r²SCAN gives Na2ScInSe4 (R-3m) an E_form of -1.43 eV atom⁻¹.

r²SCAN gives Ta₁₀O₁₁ (P4/mmm, #123) an E_form of -2.23 eV atom⁻¹.

r2SCAN+rVV10 predicts that DyInS2 (R-3m) has an E_form of -1.63 eV atom⁻¹.

r²SCAN predicts that AgAuAl₂O₄ (P2/m, #10) has an E_form of -2.15 eV atom⁻¹.

GGA-PBEsol gives Hf₈BC₃N₄ (R3̄m, #166) an E_form of -1.44 eV atom⁻¹.

r2SCAN+rVV10 gives Rb₄Sr₂ZrNbO₇N (P1, #1) an E_form of -2.43 eV atom⁻¹.

r2SCAN+rVV10 predicts that CsIn₂Te₄ (P1̄, #2) has an E_form of -0.54 eV atom⁻¹.

r2SCAN+rVV10 predicts that ditin trioxide (R3̄, #148) has an E_form of -1.67 eV atom⁻¹.